rhombohedral FeGaO$_{6}$Rh$_{2}$ in No. 146 by r2SCAN+U → maximum local magnetic moment 3.92 μ_B, energy of the lowest non-ferromagnetic order relative to the ferromagnetic state -2.5 meV per magnetic atom
cubic Te$_{4}$Tl$_{3}$ in No. 220 by r2SCAN+rVV10 → ΔH$_{f}$ -0.05 eV atom⁻¹
tetragonal NbO$_{3}$Rb in No. 99, temperature: 300 by DFT-r2SCAN → κ$_{L}$ along the highest-κ direction at room temperature (r2SCAN, BTE) 6.02 W m⁻¹ K⁻¹, direction-averaged phonon thermal conductivity of the isotopically pure crystal at room temperature from the Boltzmann transport equation with r2SCAN 4.93 W m⁻¹ K⁻¹, four-phonon (4ph) share of scattering among the phonons responsible for heat transport at room temperature from the Peierls–Boltzmann equation in r2SCAN 9.7 %, r2SCAN BTE mean free path Λ$_{50}$ at 50% thermal conductivity accumulation at room temperature 6.8 nm, r2SCAN phonon thermal conductivity in the a direction at room temperature from Boltzmann transport theory 6.02 W m⁻¹ K⁻¹, lattice thermal conductivity along the b axis at room temperature (BTE, r2SCAN) 6.02 W m⁻¹ K⁻¹
HgGeS in P21/m, (10-2) surface by r2SCAN+rVV10 → surface energy 0.30 J m⁻²
tetragonal Er$_{2}$H$_{6}$Ni in No. 139 by DFT-r2SCAN → ΔH$_{f}$ -0.60 eV atom⁻¹
cubic NiP$_{3}$ in No. 204 by DFT-r2SCAN → rigidity modulus 85 GPa, Young's modulus (Y) 209 GPa
trigonal AgTe$_{2}$ in No. 164 by DFT-r2SCAN → r.m.s. velocity on the Fermi surface 10.08 10⁵ m/s, plasma frequency along the a axis 6.40 eV, plasma frequency for light polarized along b 6.40 eV, intraband plasma frequency for c-axis polarisation 7.71 eV
chalcopyrite As$_{2}$SiZn(1 0 0) surface by DFT-r2SCAN → surface energy 0.91 J m⁻²
monoclinic HfO$_{4}$V in No. 14 by r2SCAN+U → rigidity modulus 71 GPa, Young's modulus (Y) 178 GPa
orthorhombic BCoW in No. 62 by DFT-r2SCAN → calculated density 13.92 g/cm3, energy above the convex hull of competing phases -16 meV/atom, cohesion energy 6.67 eV atom⁻¹, DOS at the Fermi level 0.20 per eV per atom [expt.: density = 13.69 g/cm³]
orthorhombic B$_{6}$NbSc$_{3}$ in No. 38 by DFT-r2SCAN → calculated density 4.45 g/cm3, energy above the convex hull of competing phases 68 meV/atom, cohesion energy 6.36 eV atom⁻¹, DOS at the Fermi level 0.34 per eV per atom
cubic Be$_{15}$C$_{8}$Li in No. 216 by DFT-r2SCAN → ΔH$_{f}$ -0.22 eV atom⁻¹
hexagonal Be$_{3}$N$_{4}$Ta$_{2}$ in No. 187 by DFT-r2SCAN → average volume per atom 8.6 Å³/atom
C49 HfSi$_{2}$ by r2SCAN+D4, with independent particles → film k at 365 nm 2.82, film refractive index at 365 nm 3.43
SrPtSb2 in Cmcm by r2SCAN+rVV10 → calculated density 8.23 g/cm3, energy above the convex hull of competing phases 54 meV/atom, cohesion energy 4.25 eV atom⁻¹, DOS at the Fermi level 0.30 per eV per atom
rhombohedral Al$_{5}$Ga$_{2}$ in No. 166 by DFT-r2SCAN → magnetization M 0.00 Bohr magnetons per atom
rhombohedral MoO$_{3}$ in No. 146 by r2SCAN+rVV10 → calculated density 3.49 g/cm3, energy above the convex hull of competing phases 52 meV/atom, cohesion energy 5.68 eV atom⁻¹ [expt.: MoO3 (molybdite, Pnma): density = 4.72 g/cm³; MoO3 (orthorhombic, Pnma): cohesive energy = 2136 kJ/mol (atomization energy at 0 K)]
monoclinic Au$_{2}$SiTe$_{3}$ in No. 9 by r2SCAN+rVV10 → incompressibility 31 GPa
tetragonal ordered Mg$_{0.5}$Zn$_{0.5}$S in No. 115 by DFT-HSE06 → calculated VBM–CBM gap 3.76 eV
orthorhombic La$_{5}$Rh$_{3}$ in No. 62 by DFT-r2SCAN → magnetization M 0.00 Bohr magnetons per atom
α-Be$_{17}$Ti$_{2}$(01-11) surface by DFT-r2SCAN → surface energy 2.71 J m⁻²
tetragonal Ga$_{2}$Se$_{5}$ in No. 87 by r2SCANh, of the electrons alone, at long wavelengths → birefringence Δn 0.563, optical refractive index 2.955
delafossite CuO$_{2}$Rh in No. 166 by r2SCAN+U → rigidity modulus 46 GPa, Young's modulus (Y) 127 GPa
orthorhombic Cu$_{2}$O$_{12}$Ta$_{2}$Ti$_{2}$Zn in No. 16 by r2SCAN+U (remark: the magnetic order is undecided) → maximum local magnetic moment 0.70 μ_B, volume magnetization μ$_{0M}$ 0.00 T, energy of the lowest non-ferromagnetic order relative to the ferromagnetic state -2 meV per magnetic atom
rhombohedral AlAsO$_{2}$SiY$_{2}$Zn in No. 160 by TASK → calculated TASK lowest direct band gap minus fundamental band gap 0.45 eV
orthorhombic F$_{2}$O(1 1 1) surface in No. 41 by r2SCAN+rVV10 → surface energy 0.08 J m⁻²
rhombohedral Au$_{3}$HP$_{4}$Si$_{4}$ in No. 160 by DFT-r2SCAN → incompressibility 66 GPa
orthorhombic NaNi$_{2}$O$_{4}$ in No. 59 by Boltzmann equation in r2SCAN+U → proportion of κ$_{lat}$ due to intermode phonon tunnelling at room temperature (Boltzmann transport, r²SCAN+U) 4.80 %, mean fractional phonon linewidth ⟨Γ/ω⟩ at room temperature from r²SCAN+U 1.3 %
rhombohedral ordered Mg$_{0.75}$Cd$_{0.25}$S in No. 166, temperature: 300 by r2SCAN+rVV10 → κ$_{L}$ along the highest-κ direction at room temperature (r2SCAN, BTE) 4.35 W m⁻¹ K⁻¹, direction-averaged phonon thermal conductivity of the isotopically pure crystal at room temperature from the Boltzmann transport equation with r2SCAN 3.93 W m⁻¹ K⁻¹, four-phonon (4ph) share of scattering among the phonons responsible for heat transport at room temperature from the Peierls–Boltzmann equation in r2SCAN 11.2 %, r2SCAN BTE mean free path Λ$_{50}$ at 50% thermal conductivity accumulation at room temperature 5.9 nm, r2SCAN phonon thermal conductivity in the a direction at room temperature from Boltzmann transport theory 4.35 W m⁻¹ K⁻¹, lattice thermal conductivity along the b axis at room temperature (BTE, r2SCAN) 4.35 W m⁻¹ K⁻¹
orthorhombic ClF$_{4}$P in No. 63 by BSE on r2SCAN → X-ray linear dichroism (XLD) at the phosphorus K edge 1.62 Mb, Bethe-Salpeter exciton binding energy E$_{b}$ of the first P 1s absorption peak 3.4 eV
kotulskite (PdTe) by isotropic Eliashberg theory in r2SCAN → superconducting critical temperature T$_{c}$ (isotropic Migdal–Eliashberg, r2SCAN) 4.0 K [expt.: superconducting temperature = 3.85 K (NiAs type, depends on preparation and exact stoichiometry)]
orthorhombic Al$_{3}$Hf$_{2}$Ir(1 3 1) surface in No. 40 by DFT-r2SCAN → surface energy 2.13 J m⁻²